Simulation summary

trigonal Mg2CdZnO4 (P3m1)
functional: GGA-PBEsol
Debye characteristic temperature from elastic data: 388.0 K